Crystal; System; Theory; Remark; Result
CH₂CH₂OH* on PhEt-covered Ru(0001) (1.3 PhEt nm⁻²); 1.59 nm² cell, PhEt: ethylbenzene; optB88-vdW//rev-vdW-DF2; the same calculation in rev-vdW-DF2 missed its lab check on clean surfaces; ΔE_f (vs. CH₄(g), H₂O(g), H₂(g)) 1.39 eV
N adatom on Ir(111); -; rev-vdW-DF2; this method missed its lab check; formation energy referenced to gas-phase NH₃ and H₂ 0.49 eV